Q: What does HSE06 give for La on Zr's site in monoclinic ZrO2 [P21/c] (charge +1, spin 1, about C1 symmetry, nucleus: Zr with 7 O at 2.01 to 2.35 Å, 2.13 Å from the atom with the most spin) (remark: a lower, rearranged state exists)?
A: The e²qQ/h (⁹¹Zr) is -43.5 MHz, the η_EFG is 0.12, the site spin magnetisation (Voronoi-cell integration) is -0.015 electrons, the s-orbital spin population in the atom's PAW sphere is -0.003 electrons and the integrated d spin density inside the atomic PAW sphere is -0.011 electrons.

Q: What does HSE06 give for a Ti_Hf center in HfZrO4 [Pc] (polar orthorhombic phase, Hf and Zr in alternate (001) planes, charge +2, spin 1, about C1 symmetry, nucleus: Zr with 7 O at 2.10 to 2.23 Å, 2.19 Å from the atom with the most spin) (remark: not checked against measurements; a lower, rearranged state exists; the sign means little, as η is near 1)?
A: The e²qQ/h (⁹¹Zr) is 17.9 MHz and the η_EFG is 0.95.

Q: What does r²SCAN on HSE06 geometries give for a vacancy of Zr in ZrSiO4 [I41/amd] (charge -3, spin 1/2, about Cs symmetry, nucleus: Zr with 8 O at 2.13 to 2.28 Å, 4.59 Å from the atom with the most spin) (remark: this charge is never the stable one; the state is in doubt)?
A: The e²qQ/h (⁹¹Zr) is -21.9 MHz and the site spin magnetisation (Voronoi-cell integration) is -0.001 electrons.